Calculated properties

## Rb3InTh2Te6 [No. 12]
r²SCAN+rVV10 results
mean Bader basin volume (Rb): 30.3 Å³
mean Bader basin volume (In): 31.1 Å³
mean Bader basin volume (Th): 24.8 Å³
mean Bader basin volume (Te): 51.4 Å³

## Zn6Ga12Sn [R-3m]
r2SCAN results
mean Bader basin volume (Zn): 15.8 Å³
mean Bader basin volume (Ga): 18.5 Å³
mean Bader basin volume (Sn): 26.4 Å³

## K2SrUSe4 [P2/m]
r²SCAN+rVV10 results
mean Bader basin volume (K): 21.9 Å³
mean Bader basin volume (Sr): 19.2 Å³
mean Bader basin volume (U): 21.5 Å³
mean Bader basin volume (Se): 40.6 Å³

## BiAuTe [No. 156]
r²SCAN+rVV10 results
mean Bader basin volume (Bi): 26.1 Å³
mean Bader basin volume (Au): 24.2 Å³
mean Bader basin volume (Te): 30.1 Å³

## C24H28LiN8PrS4 [No. 82]
r²SCAN+rVV10 results
mean Bader basin volume (Li): 3.9 Å³
mean Bader basin volume (Pr): 18.9 Å³
mean Bader basin volume (C): 9.1 Å³
mean Bader basin volume (N): 14.9 Å³
mean Bader basin volume (H): 6.4 Å³
mean Bader basin volume (S): 30.2 Å³

## YRh2Sn [No. 123]
r2SCAN results
mean Bader basin volume (Y): 13.2 Å³
mean Bader basin volume (Rh): 20.1 Å³
mean Bader basin volume (Sn): 19.0 Å³

## La2CCl [No. 166]
r2SCAN results
mean Bader basin volume (La): 23.4 Å³
mean Bader basin volume (C): 19.8 Å³
mean Bader basin volume (Cl): 28.1 Å³

## Ni6AlSb [No. 123]
r2SCAN results
mean Bader basin volume (Ni): 12.2 Å³
mean Bader basin volume (Al): 5.3 Å³
mean Bader basin volume (Sb): 15.7 Å³

## Y6RhGa2 [No. 189]
r2SCAN results
mean Bader basin volume (Y): 19.2 Å³
mean Bader basin volume (Rh): 41.3 Å³
mean Bader basin volume (Ga): 37.4 Å³

## Ag7Te6F31 [No. 1]
r2SCAN results
mean Bader basin volume (Ag): 19.6 Å³
mean Bader basin volume (Te): 15.1 Å³
mean Bader basin volume (F): 13.7 Å³

## CeRhAl4Si2 [No. 123]
r2SCAN results
mean Bader basin volume (Ce): 21.1 Å³
mean Bader basin volume (Rh): 36.5 Å³
mean Bader basin volume (Al): 8.0 Å³
mean Bader basin volume (Si): 26.5 Å³

## NbMnIrGa [No. 216]
r2SCAN results
mean Bader basin volume (Nb): 13.5 Å³
mean Bader basin volume (Mn): 11.9 Å³
mean Bader basin volume (Ir): 21.2 Å³
mean Bader basin volume (Ga): 13.2 Å³

## Ca2AgZn16 [R3m]
r2SCAN results
mean Bader basin volume (Ca): 13.9 Å³
mean Bader basin volume (Ag): 19.3 Å³
mean Bader basin volume (Zn): 16.0 Å³

## Pt9SnSb2 [P2/m]
r2SCAN results
mean Bader basin volume (Pt): 17.3 Å³
mean Bader basin volume (Sn): 13.4 Å³
mean Bader basin volume (Sb): 15.7 Å³

## rhombohedral DyOF
r2SCAN results
mean Bader basin volume (Dy): 13.0 Å³
mean Bader basin volume (O): 13.8 Å³
mean Bader basin volume (F): 12.2 Å³

## RbKZn2As2 [No. 164]
r²SCAN+rVV10 results
mean Bader basin volume (Rb): 28.4 Å³
mean Bader basin volume (K): 21.6 Å³
mean Bader basin volume (Zn): 19.8 Å³
mean Bader basin volume (As): 35.4 Å³